Q: What does PET-MAD-S 1.6 (machine-learned potential) give for TaV2Si3C6 [P3m1]?
A: The formation energy is -0.15 eV/atom.

Q: What does PBEsol give for ordered HfSn0.75Ge0.25 [P-43m]?
A: The formation energy is 0.71 eV/atom.